Relaxed structures from a DFT study of these cases:
- an O vacancy with 2 N in place of 2 O beside it near the interface of orthorhombic Hf0.5Zr0.5O2(100) on amorphous Al2O3
- an O vacancy near the interface of orthorhombic Hf0.5Zr0.5O2(100) on amorphous Al2O3

They can include metastable forms and reference structures, such as a clean host or a free molecule. Learned potentials proposed many of the starting structures, and made any amorphous part.

A periodic cell (Al54Hf25N2O178Zr25, charge +4), relaxed in r2SCAN:
284
Lattice="11.3069 0 0 0.0483 11.343 0 0 0 24.4208" pbc="T T T"
O 6.205 1.572 0.092
O 7.103 3.957 0.069
O 3.628 8.184 0.111
O 7.501 8.721 0.115
O 4.492 10.764 0.09
O 1.409 3.402 0.187
O 4.687 4.475 0.216
O 8.617 6.137 0.151
O 10.072 10.099 0.362
O 8.944 2.174 0.459
O 11.124 6.461 0.516
O 1.805 10.985 0.533
Zr 6.429 11.063 0.897
Zr 4.138 6.38 1.035
Zr 1.907 1.634 1.141
Zr 8.859 4.272 1.129
Zr 11.089 8.342 1.208
Hf 5.534 3.028 1.441
Hf 1.069 5.07 1.404
Hf 3.241 9.73 1.448
Hf 9.862 0.625 1.525
Hf 7.533 7.228 1.486
O 3.783 1.809 1.823
O 8.164 10.943 1.969
O 10.641 4.033 2.061
O 1.531 8.6 2.066
O 5.908 6.196 2.227
O 9.43 7.931 2.416
O 0.395 1.142 2.498
O 2.782 5.646 2.528
O 5.074 10.213 2.479
O 7.295 3.418 2.562
O 6.063 1.209 2.693
O 3.846 8.005 2.738
O 1.62 3.394 2.785
O 8.353 5.681 2.782
O 10.578 10.266 2.83
O 0.357 6.399 3.111
O 7.081 8.54 3.123
O 2.63 10.944 3.126
O 9.373 1.761 3.204
O 4.861 3.94 3.21
Zr 4.338 0.651 3.687
Zr 8.788 9.679 3.67
Zr 11.121 2.906 3.752
Zr 6.566 5.141 3.83
Zr 2.094 7.433 3.764
Hf 7.533 1.856 4.035
Hf 9.853 6.397 4.041
Hf 3.052 4.098 4.084
Hf 5.302 8.668 4.069
Hf 0.787 10.908 4.064
O 3.153 2.028 4.639
O 9.968 4.36 4.646
O 7.687 11.121 4.632
O 5.406 6.622 4.697
O 0.925 8.871 4.654
O 0.131 1.287 5.128
O 2.388 5.834 5.135
O 9.188 8.117 5.1
O 4.662 10.403 5.147
O 6.911 3.547 5.178
O 5.77 1.321 5.357
O 1.269 3.572 5.394
O 8.056 5.864 5.377
O 3.523 8.14 5.399
O 10.327 10.392 5.395
O 8.822 2.047 5.81
O 4.31 4.306 5.846
O 11.092 6.587 5.82
O 6.578 8.861 5.843
O 2.051 11.083 5.86
Zr 10.983 8.65 6.346
Zr 6.485 10.918 6.35
Zr 1.923 1.801 6.358
Zr 8.721 4.109 6.351
Zr 4.207 6.375 6.378
Hf 9.96 0.638 6.662
Hf 5.474 2.893 6.694
Hf 0.94 5.169 6.676
Hf 7.739 7.444 6.692
Hf 3.241 9.711 6.727
O 6.061 6.289 7.25
O 3.755 1.746 7.32
O 10.545 4.033 7.283
O 1.51 8.58 7.321
O 8.307 10.819 7.292
O 0.415 1.133 7.743
O 7.232 3.439 7.748
O 2.696 5.671 7.729
O 9.494 7.974 7.788
O 5.032 10.216 7.857
O 6.129 1.176 8.02
O 1.56 3.395 8.022
O 8.433 5.702 8
O 3.877 7.973 8.043
O 10.655 10.198 7.987
O 9.364 1.801 8.45
O 4.879 4.013 8.485
O 0.34 6.304 8.49
O 7.142 8.527 8.549
O 2.669 10.819 8.536
Zr 4.365 0.626 9.005
Zr 11.015 2.946 8.995
Zr 6.624 5.179 8.961
Zr 2.067 7.411 8.974
Zr 8.861 9.731 8.994
Hf 3.045 4.008 9.247
Hf 0.765 10.919 9.23
Hf 7.566 1.933 9.349
Hf 9.836 6.416 9.343
Hf 5.326 8.633 9.395
O 5.36 6.566 9.811
O 3.151 2.001 9.919
O 7.746 11.211 9.91
O 9.948 4.41 9.975
O 0.993 8.872 10.002
O 0.096 1.287 10.308
O 7.035 3.66 10.327
O 2.416 5.715 10.262
O 9.257 8.156 10.487
O 8.022 5.975 10.621
O 4.674 10.39 10.623
O 10.34 10.46 10.599
O 5.765 1.387 10.729
O 1.241 3.587 10.715
O 3.521 8.08 10.735
O 8.844 2.079 11.126
O 1.908 11.041 11.135
O 4.324 4.129 11.221
O 11.139 6.673 11.245
O 6.647 8.887 11.207
Zr 4.138 6.148 11.43
Zr 1.808 1.738 11.47
Zr 11.018 8.765 11.609
Zr 6.661 10.9 11.598
Zr 8.586 4.187 11.676
Hf 0.911 5.171 11.947
Hf 3.089 9.712 11.865
Hf 10.022 0.751 12.033
Hf 7.865 7.447 11.998
Hf 5.246 2.661 12.257
O 5.8 6.707 12.389
O 10.477 4.235 12.605
O 8.509 10.756 12.617
O 3.351 1.901 12.778
O 2.564 6.246 12.789
O 0.39 1.678 12.929
O 1.475 8.613 12.853
O 7.037 3.253 12.968
O 8.197 5.754 13.189
O 9.547 8.144 13.22
O 5.923 0.454 13.263
O 10.944 10.375 13.255
O 2.808 10.576 13.739
O 9.437 2.029 13.787
O 1.402 3.982 13.763
Al 10.95 3.05 13.887
Al 5.674 7.293 13.979
Al 9.298 9.867 14.024
O 4.39 3.695 14.148
Al 2.825 2.891 14.151
Al 1.951 7.111 14.229
O 7.178 8.251 14.187
Al 1.161 9.951 14.236
Al 7.918 2.651 14.357
N 4.813 8.775 14.416
O 0.316 6.366 14.538
Al 10.162 7.365 14.81
Al 6.502 0.039 14.908
Al 7.743 5.635 14.903
O 5.911 5.864 14.94
N 6.144 8.919 15.141
Al 3.909 10.205 15.06
O 8.181 10.59 15.232
Al 4.406 4.979 15.308
O 2.764 5.771 15.32
O 1.781 8.489 15.319
O 7.039 1.637 15.412
O 8.175 4.027 15.439
O 10.364 9.04 15.426
Al 1.029 4.863 15.483
O 2.133 2.392 15.598
O 10.851 3.829 15.565
O 0.882 11.054 15.667
O 4.978 0.029 15.805
O 8.958 6.577 15.788
Al 1.609 1.093 16.562
O 3.229 9.996 16.648
Al 9.445 3.871 16.723
Al 11.201 10.002 16.693
O 4.419 4.798 17.041
Al 6.364 8.16 17
Al 8.398 10.272 16.971
Al 7.371 1.908 17.114
Al 2.327 8.605 17.054
O 9.119 2.221 17.31
O 1.235 5.173 17.279
O 6.736 6.428 17.377
O 8.046 8.611 17.38
O 9.951 10.858 17.509
Al 4.358 11.095 17.506
O 7.329 0.202 17.674
O 6.513 3.209 17.725
Al 2.965 5.601 17.662
O 2.846 0.816 17.805
O 0.456 1.424 17.831
Al 8.668 6.837 17.757
O 3.213 7.32 17.766
O 5.399 9.355 17.805
Al 5.994 4.822 17.9
O 0.848 9.152 17.879
O 9.103 5.029 18.002
O 10.421 7.144 18.268
Al 10.113 1.133 18.372
Al 0.268 5.833 18.639
O 5.113 0.251 18.995
Al 1.692 1.131 19.198
Al 0.116 8.316 19.344
Al 6.969 0.088 19.416
O 3.187 5.348 19.424
O 1.307 6.986 19.483
Al 5.072 9.209 19.529
O 5.924 4.907 19.65
O 8.046 6.782 19.694
O 10.24 2.174 19.838
O 1.729 2.867 19.79
Al 3.138 7.244 19.848
O 3.287 9.201 19.799
O 8.89 0.211 19.881
O 10.907 4.766 19.854
O 5.066 7.478 19.858
Al 9.097 5.119 20.012
O 0.579 11.2 19.974
O 9.879 8.896 20.141
O 6.867 1.612 20.307
O 4.511 2.814 20.336
O 8.137 3.708 20.331
Al 3.117 3.862 20.323
Al 6.359 6.432 20.337
O 6.499 9.992 20.296
Al 4.507 1.062 20.439
O 2.827 0.535 20.471
Al 0.142 3.229 20.47
Al 6.313 3.365 20.519
Al 8.639 2.002 20.642
Al 2.115 10.241 20.73
Al 10.313 10.586 20.652
O 0.879 8.939 20.97
Al 8.945 7.705 21.156
O 9.325 6.001 21.596
O 3.077 7.181 21.811
O 5.056 0.275 21.945
O 2.571 4.298 21.988
O 7.76 8.704 22.035
O 6.442 6.233 22.072
Al 6.37 10.269 22.062
O 0.263 2.772 22.164
O 6.265 3.485 22.308
O 8.77 2.048 22.399
O 0.487 6.368 22.437
Al 0.301 8.126 22.416
O 2.818 10.11 22.405
O 10.315 10.588 22.396
O 5.324 8.893 22.539
Al 2.146 5.913 22.648
Al 3.626 8.571 22.807
O 9.891 8.009 22.905
Al 1.838 2.986 22.952
Al 3.69 0.147 23.09
Al 6.599 7.767 23.101
Al 10.076 6.013 23.304
O 2.768 1.595 23.401
Al 7.346 2.463 23.436
Al 10.21 2.477 23.415
Al 6.06 4.962 23.402
Al 8.861 9.598 23.396
O 7.461 10.884 23.351
O 10.042 4.232 23.781
O 0.832 8.957 23.835
Al 0.259 10.698 23.813
O 11.151 1.112 24.247
O 5.924 6.677 24.325
O 2.408 5.846 24.381

A periodic cell (Al54Hf25N2O178Zr25, charge +4), relaxed in r2SCAN:
284
Lattice="11.3069 0 0 0.0483 11.343 0 0 0 24.4208" pbc="T T T"
O 6.207 1.563 0.112
O 7.115 3.959 0.074
O 3.629 8.169 0.082
O 7.474 8.729 0.141
O 4.505 10.739 0.08
O 1.424 3.405 0.176
O 4.687 4.465 0.23
O 8.652 6.124 0.236
O 8.923 2.151 0.448
O 10.073 10.117 0.369
O 1.825 10.993 0.518
O 11.158 6.486 0.554
Zr 6.427 11.056 0.935
Zr 4.14 6.378 1.044
Zr 1.909 1.642 1.145
Zr 8.85 4.247 1.183
Zr 11.09 8.38 1.232
Hf 1.08 5.059 1.417
Hf 3.248 9.718 1.442
Hf 9.862 0.628 1.54
Hf 5.529 3.016 1.456
Hf 7.531 7.224 1.514
O 3.788 1.798 1.815
O 8.171 10.94 1.981
O 10.649 4.037 2.086
O 1.539 8.602 2.073
O 5.909 6.185 2.244
O 9.438 7.921 2.427
O 0.399 1.135 2.502
O 2.791 5.635 2.526
O 5.076 10.2 2.472
O 7.292 3.401 2.578
O 6.06 1.195 2.716
O 3.851 7.993 2.727
O 1.629 3.383 2.783
O 8.347 5.666 2.815
O 10.587 10.25 2.83
O 0.374 6.382 3.133
O 7.088 8.54 3.132
O 2.635 10.935 3.113
O 9.372 1.766 3.208
O 4.864 3.927 3.217
Zr 4.334 0.635 3.704
Zr 8.797 9.67 3.692
Zr 11.131 2.898 3.772
Zr 2.099 7.423 3.776
Zr 6.566 5.123 3.853
Hf 7.534 1.838 4.067
Hf 3.06 4.087 4.094
Hf 9.864 6.38 4.055
Hf 5.306 8.655 4.073
Hf 0.797 10.903 4.071
O 3.158 2.02 4.631
O 7.696 11.112 4.643
O 9.98 4.348 4.667
O 5.418 6.616 4.708
O 0.939 8.866 4.665
O 0.131 1.276 5.132
O 2.398 5.821 5.136
O 9.194 8.102 5.101
O 4.662 10.387 5.131
O 6.911 3.53 5.206
O 5.784 1.298 5.397
O 1.28 3.559 5.394
O 8.059 5.845 5.384
O 3.526 8.123 5.397
O 10.325 10.381 5.399
O 8.829 2.038 5.819
O 4.324 4.288 5.846
O 11.103 6.583 5.821
O 6.587 8.854 5.829
O 2.062 11.084 5.834
Zr 1.946 1.794 6.366
Zr 8.715 4.097 6.378
Zr 4.222 6.358 6.385
Zr 10.988 8.644 6.36
Zr 6.476 10.893 6.375
Hf 9.955 0.629 6.671
Hf 5.48 2.875 6.743
Hf 0.937 5.157 6.677
Hf 7.746 7.432 6.691
Hf 3.235 9.703 6.721
O 3.764 1.729 7.306
O 10.549 4.029 7.291
O 6.067 6.287 7.269
O 8.3 10.837 7.308
O 1.5 8.595 7.356
O 0.416 1.141 7.741
O 2.693 5.68 7.724
O 7.255 3.398 7.803
O 9.505 7.957 7.774
O 5.015 10.197 7.822
O 1.576 3.396 8.02
O 8.428 5.682 7.981
O 3.876 7.951 8.033
O 10.667 10.187 7.997
O 6.092 1.162 8.122
O 9.368 1.759 8.477
O 4.883 4.046 8.452
O 0.353 6.328 8.474
O 7.161 8.533 8.497
O 2.648 10.854 8.468
Zr 4.314 0.59 9.048
Zr 11.044 2.92 9.002
Zr 6.623 5.154 8.981
Zr 2.093 7.4 8.981
Zr 8.857 9.727 9
Hf 3.054 4.087 9.244
Hf 0.756 10.993 9.24
Hf 9.84 6.388 9.317
Hf 7.589 1.849 9.426
Hf 5.359 8.6 9.373
O 5.41 6.556 9.842
O 3.267 2.1 9.921
O 9.964 4.367 9.962
O 7.722 11.148 9.977
O 1.25 9.006 10.184
O 0.112 1.321 10.338
O 2.427 5.773 10.266
O 6.901 3.574 10.424
O 9.263 8.122 10.438
O 8.044 5.867 10.569
O 4.656 10.324 10.561
O 10.325 10.441 10.562
O 1.282 3.615 10.688
O 3.599 8.035 10.704
O 5.797 1.28 10.939
O 2.059 11.259 10.959
O 4.325 4.28 11.114
O 6.676 8.846 11.118
O 8.866 2.028 11.153
O 11.154 6.655 11.156
Zr 1.899 1.827 11.505
Zr 4.168 6.234 11.546
Zr 10.979 8.755 11.627
Hf 2.842 9.64 11.637
Zr 8.66 4.119 11.65
Zr 6.584 10.773 11.681
Hf 0.911 5.186 11.937
Hf 7.9 7.37 11.964
Hf 10.073 0.66 12.119
Hf 5.342 2.896 12.063
O 5.886 6.737 12.446
O 10.535 4.154 12.604
O 3.535 2.027 12.722
O 2.509 6.129 12.774
O 1.479 8.508 12.821
O 8.438 10.745 12.778
O 0.469 1.601 12.925
O 7.104 3.184 12.985
O 11.12 10.351 13.035
O 8.276 5.643 13.122
O 9.674 8.049 13.134
O 5.611 10.991 13.518
O 2.794 10.527 13.558
O 9.534 1.954 13.809
O 1.493 3.895 13.794
O 7.388 8.297 13.805
Al 11.074 2.97 13.86
O 4.467 3.912 14.096
Al 5.894 7.455 14.05
Al 8.714 9.498 14.114
Al 3 2.926 14.169
Al 2.022 7.192 14.171
N 3.935 7.691 14.24
Al 1.168 9.967 14.169
Al 8.031 2.622 14.336
O 0.344 6.31 14.438
N 4.638 8.697 14.555
Al 7.839 5.572 14.833
Al 10.256 7.369 14.754
Al 4.046 10.497 14.8
Al 6.442 0.065 14.99
O 6.101 5.998 15.016
O 7.103 1.612 15.35
Al 4.481 5.211 15.255
O 1.441 8.487 15.32
O 8.282 3.984 15.425
Al 1.039 4.901 15.424
O 2.731 5.789 15.406
O 10.083 9.06 15.368
O 7.794 10.333 15.407
O 2.419 2.044 15.477
O 10.983 3.698 15.519
O 0.764 11.032 15.592
O 8.965 6.621 15.683
O 4.988 0.148 15.924
O 3.212 10.011 16.351
Al 1.619 0.959 16.513
Al 9.603 3.748 16.637
Al 11.064 9.958 16.584
Al 2.23 8.706 16.929
O 4.446 4.959 17.011
Al 7.368 1.882 17.091
Al 8.24 10.156 17.098
O 1.157 5.169 17.242
O 9.111 2.172 17.285
O 6.889 6.233 17.528
O 9.836 10.802 17.485
Al 4.298 10.976 17.471
Al 2.879 5.682 17.551
Al 8.743 6.759 17.584
O 7.928 8.507 17.593
O 7.262 0.211 17.732
O 6.46 3.139 17.721
O 2.771 0.632 17.846
O 0.436 1.389 17.763
O 9.58 5.055 17.767
O 3.037 7.421 17.785
O 0.805 9.263 17.846
O 5.316 9.355 17.758
Al 5.953 4.741 17.934
Al 6.299 7.898 17.899
O 10.369 7.31 18.083
Al 10.103 1.075 18.346
Al 11.261 5.767 18.47
O 4.997 0.062 19.088
Al 1.625 1.103 19.175
Al 11.329 8.339 19.25
O 3.133 5.423 19.367
O 1.057 6.91 19.432
Al 6.972 0.118 19.469
O 5.599 7.65 19.542
Al 5.053 9.406 19.564
O 1.694 2.876 19.729
O 5.847 4.886 19.692
O 10.224 2.187 19.788
O 8.195 6.625 19.815
Al 2.777 7.246 19.802
O 8.871 0.225 19.896
O 3.312 9.103 19.886
O 10.831 4.813 19.966
O 0.512 11.185 19.955
O 9.854 8.875 20.193
O 6.836 1.636 20.311
O 4.449 2.797 20.306
O 8.1 3.725 20.326
Al 3.074 3.903 20.256
Al 0.123 3.241 20.447
Al 9.112 5.114 20.368
Al 6.465 6.37 20.352
O 6.563 10.032 20.351
O 2.74 0.528 20.491
Al 4.417 1.043 20.455
Al 8.633 2.018 20.627
Al 6.252 3.349 20.556
Al 2.08 10.223 20.736
Al 10.271 10.582 20.667
O 0.894 8.895 20.931
Al 8.972 7.689 21.266
O 3.044 7.157 21.748
O 5.01 0.266 21.947
O 2.543 4.297 21.945
O 9.248 5.987 21.87
O 0.251 2.769 22.144
O 6.358 6.225 22.076
O 7.747 8.671 22.076
Al 6.35 10.284 22.098
O 6.244 3.464 22.333
O 8.775 2.084 22.385
Al 0.303 8.141 22.417
O 2.793 10.096 22.404
O 10.323 10.607 22.403
O 0.477 6.382 22.468
O 5.299 8.874 22.489
Al 2.132 5.898 22.646
Al 3.6 8.55 22.773
Al 1.831 2.982 22.933
O 9.906 8.056 22.946
Al 3.658 0.129 23.116
Al 6.568 7.764 23.113
O 2.762 1.595 23.39
Al 10.217 2.48 23.424
Al 6.042 4.944 23.423
Al 8.847 9.603 23.428
O 7.46 10.89 23.358
Al 7.363 2.45 23.47
Al 10.12 6.014 23.452
O 0.839 8.972 23.837
Al 0.263 10.711 23.815
O 10.089 4.218 23.857
O 11.158 1.124 24.259
O 5.942 6.662 24.344
O 2.42 5.834 24.372

A periodic cell (Al54Hf25N2O178Zr25, charge +4), relaxed in r2SCAN:
284
Lattice="11.3069 0 0 0.0483 11.343 0 0 0 24.4208" pbc="T T T"
O 6.216 1.565 0.11
O 7.114 3.964 0.078
O 3.625 8.181 0.078
O 4.498 10.76 0.077
O 1.419 3.414 0.178
O 4.689 4.472 0.233
O 8.65 6.134 0.233
O 7.45 8.758 0.16
O 8.926 2.154 0.44
O 10.075 10.125 0.369
O 1.816 10.995 0.533
O 11.153 6.486 0.559
Zr 6.436 11.045 0.916
Zr 4.14 6.386 1.043
Zr 1.911 1.648 1.14
Zr 8.855 4.253 1.175
Zr 11.094 8.386 1.224
Hf 1.08 5.063 1.423
Hf 3.25 9.723 1.437
Hf 9.867 0.631 1.538
Hf 5.537 3.015 1.453
Hf 7.532 7.229 1.513
O 3.79 1.801 1.818
O 8.175 10.947 1.982
O 10.65 4.03 2.089
O 1.543 8.595 2.072
O 5.915 6.186 2.25
O 9.447 7.922 2.426
O 0.406 1.135 2.506
O 2.8 5.631 2.531
O 5.083 10.196 2.464
O 7.3 3.399 2.579
O 6.066 1.196 2.715
O 3.86 7.988 2.717
O 1.634 3.382 2.789
O 8.356 5.666 2.814
O 10.595 10.25 2.827
O 0.383 6.367 3.142
O 7.099 8.539 3.136
O 2.643 10.927 3.12
O 9.38 1.763 3.213
O 4.874 3.922 3.225
Zr 4.343 0.632 3.697
Zr 8.808 9.666 3.687
Zr 11.14 2.89 3.773
Zr 2.109 7.415 3.77
Zr 6.577 5.117 3.851
Hf 7.54 1.833 4.064
Hf 3.069 4.078 4.099
Hf 9.872 6.373 4.056
Hf 5.313 8.649 4.065
Hf 0.805 10.896 4.069
O 3.164 2.01 4.64
O 7.705 11.107 4.644
O 9.992 4.338 4.676
O 5.431 6.609 4.712
O 0.943 8.856 4.662
O 0.14 1.268 5.14
O 2.408 5.811 5.144
O 9.206 8.094 5.101
O 4.676 10.38 5.127
O 6.924 3.523 5.214
O 5.785 1.294 5.392
O 1.29 3.548 5.409
O 8.073 5.833 5.384
O 3.531 8.116 5.374
O 10.335 10.372 5.4
O 8.838 2.023 5.831
O 11.111 6.566 5.83
O 6.597 8.841 5.827
O 2.071 11.074 5.834
O 4.331 4.274 5.857
Zr 1.951 1.779 6.372
Zr 8.734 4.084 6.377
Zr 4.228 6.349 6.377
Zr 10.999 8.632 6.357
Zr 6.494 10.887 6.367
Hf 9.973 0.615 6.678
Hf 5.49 2.863 6.743
Hf 0.946 5.144 6.689
Hf 7.755 7.42 6.685
Hf 3.25 9.69 6.704
O 3.768 1.727 7.328
O 10.561 4.003 7.31
O 6.083 6.254 7.267
O 1.518 8.572 7.346
O 8.319 10.818 7.313
O 2.707 5.656 7.736
O 0.433 1.12 7.759
O 7.272 3.379 7.815
O 9.518 7.941 7.776
O 5.029 10.181 7.811
O 8.448 5.665 7.987
O 3.903 7.926 7.983
O 10.689 10.165 8
O 6.117 1.135 8.086
O 1.584 3.373 8.05
O 9.389 1.733 8.492
O 4.899 4.011 8.484
O 0.361 6.304 8.485
O 7.176 8.511 8.485
O 2.665 10.826 8.46
Zr 4.335 0.568 9.036
Zr 11.055 2.894 9.021
Zr 6.641 5.138 8.975
Zr 2.11 7.388 8.961
Zr 8.883 9.697 8.994
Hf 3.062 4.046 9.269
Hf 9.854 6.374 9.327
Hf 5.367 8.581 9.34
Hf 0.785 10.953 9.259
Hf 7.595 1.841 9.406
O 5.42 6.526 9.832
O 3.301 2.074 9.981
O 9.987 4.35 9.989
O 7.728 11.127 9.978
O 1.207 8.968 10.169
O 2.413 5.734 10.276
O 0.142 1.29 10.372
O 6.902 3.557 10.441
O 9.274 8.098 10.442
O 4.699 10.291 10.53
O 8.061 5.842 10.583
O 3.568 7.989 10.582
O 10.31 10.439 10.569
O 1.31 3.572 10.742
O 5.809 1.259 10.806
O 2.111 11.224 10.953
O 6.695 8.811 11.091
O 8.874 2.025 11.153
O 4.3 4.236 11.188
O 11.167 6.646 11.182
Zr 1.902 1.755 11.525
Zr 4.169 6.223 11.51
Zr 10.982 8.763 11.637
Zr 6.6 10.752 11.629
Zr 8.687 4.109 11.68
Hf 2.906 9.559 11.665
Hf 0.94 5.201 11.931
Hf 5.411 2.821 11.991
Hf 7.878 7.344 11.968
Hf 10.074 0.661 12.144
O 5.89 6.631 12.437
O 10.574 4.189 12.634
O 2.528 6.127 12.81
O 1.493 8.534 12.845
O 8.421 10.755 12.781
O 3.603 1.927 12.851
O 0.461 1.648 12.953
O 7.089 3.18 12.985
O 11.124 10.356 13.024
O 9.601 8.061 13.136
O 8.265 5.642 13.154
N 4.342 8.686 13.172
O 5.582 0.191 13.379
O 2.768 10.687 13.511
O 9.499 2.007 13.815
O 7.269 8.38 13.793
Al 11.043 2.999 13.907
Al 5.751 7.574 13.939
O 1.5 3.873 13.978
N 3.913 7.927 14.1
Al 8.667 9.504 14.11
Al 3.864 0.453 14.239
Al 2.999 2.976 14.226
O 4.448 3.917 14.239
Al 2.06 7.246 14.219
Al 1.219 10.013 14.162
Al 7.983 2.641 14.371
O 0.341 6.396 14.488
Al 7.737 5.63 14.85
Al 10.192 7.377 14.754
Al 6.397 0.088 14.969
O 6.002 6.14 14.998
O 2.706 1.55 15.179
Al 4.457 5.261 15.33
O 1.561 8.58 15.347
O 7.086 1.615 15.401
O 8.191 4.028 15.44
O 2.729 5.875 15.438
O 10.033 9.066 15.36
O 7.727 10.34 15.393
O 10.924 3.784 15.542
Al 0.996 4.994 15.471
O 0.687 11.056 15.528
O 8.909 6.639 15.694
O 4.861 0.117 15.751
Al 1.86 0.656 16.538
Al 11.018 9.994 16.546
Al 9.532 3.806 16.636
O 2.854 10.375 16.797
Al 2.194 8.807 17.016
Al 7.391 1.895 17.129
O 4.415 4.986 17.071
Al 8.201 10.174 17.087
O 9.145 2.19 17.255
O 1.145 5.201 17.275
Al 4.317 11.142 17.43
O 6.854 6.247 17.508
O 9.793 10.846 17.453
Al 2.859 5.75 17.601
Al 8.694 6.774 17.614
O 7.891 8.528 17.588
O 7.233 0.223 17.742
O 0.574 1.249 17.695
O 6.481 3.164 17.739
O 5.266 9.386 17.661
O 3.042 1.17 17.84
O 9.52 5.068 17.803
O 3.003 7.487 17.818
Al 6.245 7.925 17.844
O 0.67 9.244 17.838
Al 5.94 4.755 17.958
O 10.314 7.295 18.125
Al 10.21 1.098 18.261
Al 11.23 5.779 18.502
O 5.005 0.041 19.082
Al 1.75 1.233 19.121
Al 11.276 8.346 19.255
O 3.126 5.485 19.405
Al 7.005 0.101 19.495
O 1.024 6.929 19.451
O 5.558 7.684 19.491
Al 5.013 9.455 19.488
O 10.239 2.178 19.724
O 1.685 2.955 19.733
O 5.847 4.911 19.709
O 8.155 6.647 19.818
Al 2.74 7.304 19.835
O 3.29 9.139 19.9
O 8.847 0.215 19.958
O 10.8 4.817 19.983
O 0.535 11.236 19.962
O 9.827 8.898 20.209
O 6.815 1.641 20.296
O 4.452 2.833 20.324
O 8.104 3.714 20.312
Al 3.083 3.951 20.273
Al 6.418 6.424 20.346
O 6.543 10.008 20.333
Al 4.452 1.073 20.428
Al 0.103 3.246 20.446
Al 9.077 5.129 20.361
O 2.769 0.563 20.453
Al 8.641 2.005 20.603
Al 6.26 3.365 20.558
Al 2.051 10.282 20.719
Al 10.294 10.608 20.669
O 0.874 8.928 20.925
Al 8.945 7.705 21.268
O 3.011 7.195 21.764
O 5.019 0.283 21.931
O 9.222 6.002 21.868
O 2.544 4.324 21.964
O 0.249 2.771 22.139
O 6.316 6.255 22.073
O 7.727 8.681 22.09
Al 6.344 10.28 22.078
O 6.261 3.48 22.334
O 8.784 2.094 22.368
Al 0.288 8.161 22.406
O 2.769 10.145 22.399
O 10.335 10.615 22.409
O 0.46 6.398 22.469
O 5.278 8.897 22.507
Al 2.118 5.922 22.658
Al 3.573 8.592 22.771
Al 1.828 2.997 22.931
O 9.893 8.069 22.95
Al 3.671 0.156 23.099
Al 6.54 7.784 23.122
O 7.457 10.9 23.342
O 2.762 1.611 23.393
Al 10.218 2.484 23.418
Al 6.043 4.955 23.423
Al 10.113 6.025 23.444
Al 8.847 9.62 23.423
Al 7.372 2.456 23.464
O 0.841 8.973 23.833
Al 0.273 10.719 23.813
O 10.085 4.225 23.85
O 11.163 1.133 24.261
O 2.414 5.849 24.383
O 5.95 6.668 24.355
